First-principles data

With rev-vdW-DF2, we obtain for the band of the symmetric Si-O stretch of OH bonded to Si (mixed with the Si-O stretch of OH bonded to Si; bend of OH bonded to Si; one mode per cell) at the reacting site before the step O-H* + SiMe3Cl → O-SiMe3* + HCl on amorphous SiO2 slab bearing 4.1 OH per square nanometer of surface (1.5 nm² supercell) (remark: such values missed their lab check in r2SCAN+rVV10; one small patch, and a learned potential made the glass) a wave number (harmonic) of 945 cm-1. With PBEsol, we obtain for the band of the O-H stretch of hydrogen-bonded OH bonded to two Al and Ti (the lower in wavenumber of 2 such; one mode per cell) at the reacting site after the step O-SiMe3* + TiCl4 → O-TiCl3* + SiMe3Cl (earlier: SiMe3(NMe2) binds at O-H and loses NMe2 as HNMe2) on α-Al2O3(0001) (hydroxylated, bridging OH: 15.3 nm⁻²) (1.4 nm² supercell) (remark: such values missed their lab check in r2SCAN+rVV10; the product may have lower forms) a wave number (harmonic) of 3220 cm-1. With r2SCAN+rVV10, we obtain for the band of the Ga-O stretch of OH bonded to Ga (mixed with the Sn-O stretch of O bonded to Ga, In and Sn; Ga-O stretch of O bonded to Ga, In and Sn; 2 modes per cell) at the reacting site after the step O-SnMe3* + H2O → O-SnMe2(OH)* + CH4 (earlier: SnMe4 binds at O-H and loses Me as CH4) on amorphous InGaZnO4 slab bearing 6.9 OH per square nanometer of surface (1.2 nm² supercell) (remark: such values missed their lab check in r2SCAN+rVV10; one small patch, and a learned potential made the glass; the product may have lower forms) an intensity-weighted centroid of the harmonic frequencies of 662 cm-1 and a harmonic frequency with H replaced by D of 658 cm-1. Calculations on the band of the bend of OH bonded to three La (mixed with the antisymmetric La-O stretch of OH bonded to three La; the 5th highest in wavenumber of 6 such; 6 modes per cell) on La2O3(0001) (hexagonal, hydroxylated, 10.0 OH/nm²) (1.2 nm² supercell) with rev-vdW-DF2 (remark: such values missed their lab check in r2SCAN+rVV10; one of several forms of this termination) yield an intensity-weighted centroid of the harmonic frequencies of 511 cm-1. With r2SCAN+rVV10, we obtain for the band of the twist of NH2 bonded to two Ru (one mode per cell) at the reacting site before the step NH2* → NH* + H* (earlier: NH2 is adsorbed alone) on clean (0001) surface of ruthenium (1.0 nm² supercell) (remark: such values missed their lab check in r2SCAN+rVV10) a wave number (harmonic) of 617 cm-1 and a harmonic frequency with H replaced by D of 439 cm-1. Calculations on V_Y-H_i in cubic yttrium(III) oxide (charge -2, C1 symmetry, local vibrational mode: the highest of 3 found about its light atoms, mainly a stretch of O-H) with PBEsol at r2SCAN's lattice yield a wave number within the harmonic approximation of 3442 cm-1. Calculations on the band of the Si-H stretch of SiH bonded to three Si (3 modes per cell) at the reacting site after the step Si-H* + Hf(OMe)4 → Si-Hf(OMe)3* + MeOH on H-terminated Si(100)-(2×1) (one H per dimer atom) (1.2 nm² supercell) with PBEsol (remark: the product may have lower forms) yield an intensity-weighted centroid of the harmonic frequencies of 2068 cm-1. Calculations on a gain peak (mostly the twist of NH2 bonded to two Si) in the infrared difference spectrum (after less before, reacting groups only, field normal to the surface, 20 cm-1 line width) of the step N-H* + MoF6 → N-MoF5* + HF on β-Si3N4(0001) (NH2: 6.0 nm⁻², NH: 6.0 nm⁻²) (1.5 nm² supercell) with r2SCAN+rVV10 (remark: such values missed their lab check in r2SCAN+rVV10; other bonds also changed, which the equation doesn't show; the product may have lower forms) yield a wave number (harmonic) of 1154 cm-1. Calculations on the band of the skeletal bend at O bonded to Al, C and two Mo (mixed with the rock of CH3 bonded to C; one mode per cell) at the reacting site after the step AlMe2(OiPr) → AlMe(OiPr)* + Me* on clean (110) surface of molybdenum (1.1 nm² supercell) with PBEsol (remark: such values missed their lab check in r2SCAN+rVV10; the product may have lower forms) yield a wave number (harmonic) of 528 cm-1. Calculations on S_O-O_i in beta-gallia (charge 0, at a 3-fold site of O, Cs symmetry, local vibrational mode: the only one, shared by the defect's O and S) with HSE06 at r2SCAN's lattice (remark: its lab check passed, but had no case like this) yield a wave number within the harmonic approximation of 1067 cm-1. With r2SCAN+rVV10, we obtain for the band of the bend of OH bonded to two Zr (the highest in wavenumber of 4 such; one mode per cell) at the reacting site after the step O-H* + MoO2Cl2 → O-MoO2Cl* + HCl on hydroxylated (001) surface of monoclinic ZrO2 with 7.5 bridging OH groups per nm² (1.1 nm² supercell) (remark: such values missed their lab check in r2SCAN+rVV10; the product may have lower forms) a wave number (harmonic) of 1146 cm-1 and a harmonic frequency with H replaced by D of 828 cm-1. Calculations on the band of the C-H stretch of CH3 bonded to N (the highest in wavenumber of 3 such; one mode per cell) at the reacting site after the step O-H* + Hf(NMe2)4 → O-Hf(NMe2)3* + HNMe2 on AlN(10-10) with all Al on-top sites singly occupied by OH and all N on-top sites by H (0.9 nm² supercell) with rev-vdW-DF2 (remark: the product may have lower forms) yield a wave number (harmonic) of 2993 cm-1.